When V_O + 2 H near the a-Al<sub>2</sub>O<sub>3</sub>/a-InGa<sub>3</sub>Zn<sub>2</sub>O<sub>8</sub> interface (0.7 Å deep in a-Al<sub>2</sub>O<sub>3</sub>, measured from interface 1) is calculated with hybrid DFT (HSE06) (remark: one site in one model; one charge is only metastable; the passivant doesn't stay bonded at the defect; includes a wider rearrangement of the stack; an unsure charge correction; this method missed its lab check), the +4/+2 trap level above the valence band edge of amorphous InGa<sub>3</sub>Zn<sub>2</sub>O<sub>8</sub> is 3.43 eV and the +4/0 trap level above the valence band edge of amorphous InGa<sub>3</sub>Zn<sub>2</sub>O<sub>8</sub> is 3.35 eV.